First-principles data

compound	symmetry	system	theory	result
Cs4Sn3PbSb4	P3m1	-	DFT-HSE06	calculated smallest direct gap 0.625 eV
In2PdNi	P4/mmm	-	DFT-PBEsol	compression modulus 138 GPa
AlB2-type niobium diboride	P6/mmm	-1.6% biaxial strain in the (10-10) plane	PET-OMAD-S (machine-learned potential)	average volume per atom 9 A^3/atom
MnAu2Ga	Fm-3m	-	MACE-MPA-0 (machine-learned potential)	formation energy -0.1 eV/atom
LuRuIn5	P4/mmm	-	HISS+SOC	calculated E_g 0.0 eV
Sc6SiGe2Se3	C2/m	-	DFT-HSE06	formation energy -1.4 eV/atom
Cr3MnSn2	P4mm	-	N12	average volume per atom 14 A^3/atom
Ba2TaVN6	Amm2	-	PBEsol+DMFT	largest long-lived d-shell local moment in the paramagnetic state 0.027 Bohr magnetons; maximum instantaneous local moment of a d shell 1.623 Bohr magnetons